First-principles data

Crystal; Space group; Theory; Result
CaAl2Sb; P4/mmm; optPBE-vdW; volume 23.4 Å³ per atom
Ti2Mo2N3; I4/mmm; DFT-r2SCAN; calculated band gap 0.00 eV
PbPt2Sc; Cmcm; mBEEF; density of states within about 0.2 eV of the Fermi level 0.456 states/eV per atom
SnCo4U; F-43m; DFT-HSE06; volume 13.4 Å³ per atom